Computed values

Formula; Space group; System; Theory; Remark; Result
Ba₂Mg₆Sn₃(101̄0) surface; P6̄2m; film 22.7 angstroms in thickness; SevenNet-l3i5 (machine-learned potential); -; γ_surf 0.44 J/m2
MgHg₂Te₃(010) surface; Cc; film 20.6 angstroms in thickness; HSE06 hybrid DFT; -; CBM depth below vacuum 4.18 eV
CdZn₃Se₂Te₂; R3m; -; DFT (PBEsol); -; wavenumber of the lowest-lying optical phonon at the Brillouin zone centre (negative if imaginary) 30.57 cm^-1
Y₂ScInN₄; Pmm2; P replacing N (P_{N}) (next to 3 In, 2 Sc and 1 Y), substituted fraction x = 1/16; MS1; doubtful: it includes the strain energy of another functional's geometry; substitutional energy 1.64 eV
Mg₂CdHgSe₄(112̄0) surface; P3m1; film 6.4 angstroms in thickness; DFT-LDA; -; calculated band-gap energy 1.72 eV
CaLa₂Zn(001) surface; Immm; film 18.4 angstroms in thickness; HSE06 hybrid DFT; doubtful: it includes the strain energy of another functional's geometry; γ_surf 0.99 J/m2
Zn6Cd2SeTe7; Pmm2; -; HSE06 hybrid DFT; doubtful: it includes the strain energy of another functional's geometry; mixing energy relative to Zn₈SeTe₇ and Cd₈SeTe₇ in the Pmm2 structure 22.16 meV per atom
CdSnPSb; I2₁2₁2₁; Ga replacing Sn (Ga_{Sn}), substituted fraction x = 1/8; r2SCAN meta-GGA; -; "cell length a 6.113 angstrom; unit-cell parameter b 6.229 angstrom; lattice parameter c 12.38 angstrom; ⟨d⟩ from the doped site to its 4 NNs 2.533 angstrom; per-atom volume change ΔV/V0 -1.593 %"
InGa₃N₃As; Cm; -; DFT (PBEsol); -; enthalpy of formation -0.08 eV/atom
WMoAl2; P4mm; -; PET-OMAD-S (machine-learned potential); -; enthalpy of formation -0.16 eV/atom
AuBi₂As; R3m; -; DFT (PBEsol); -; bulk modulus K 72 GPa
SrCa₂PbTe₄; P2/m; -; r2SCAN meta-GGA; -; "cell length a 7.964 angstrom; unit-cell parameter b 4.597 angstrom; lattice parameter c 7.994 angstrom"